First-principles data

When Ta4CoW5 (space group P4/mmm) is calculated with DFT-r2SCAN, the D_calc is 17.46 g/cm³, the mean nearest-neighbour (NN) spacing is 2.743 angstrom, the unit cell dimension a is 3.208 angstrom, the c is 15.73 angstrom and the ⟨d⟩ from the Co site to its 8 NNs is 2.660 angstrom.

When hexagonal U-Ga compound UGa (space group P-6m2) is calculated with DFT-PBEsol, the D_calc is 14.06 g/cm³, the mean nearest-neighbour (NN) spacing is 2.844 angstrom, the unit cell dimension a is 2.844 angstrom, the c is 5.187 angstrom and the shortest distance between gallium and a neighbouring atom is 2.844 angstrom.

When orthorhombic La-Ni-Co compound LaNi4Co (space group Cmmm) is calculated with DFT-PBEsol, the D_calc is 8.724 g/cm³, the mean nearest-neighbour (NN) spacing is 2.480 angstrom, the unit cell dimension a is 4.989 angstrom, the b lattice parameter is 8.422 angstrom, the c is 3.919 angstrom and the ⟨d⟩ from the Co site to its 8 NNs is 2.416 angstrom.

When trirutile cobalt(II) tantalate is calculated with DFT-r2SCAN, the D_calc is 8.328 g/cm³, the mean nearest-neighbour (NN) spacing is 1.993 angstrom, the unit cell dimension a is 4.749 angstrom, the c is 9.137 angstrom and the ⟨d⟩ from the Co site to its 6 NNs is 2.100 angstrom. When it is measured, a = 4.74, c = 9.18 Å (tetragonal, FeTa2O6 type).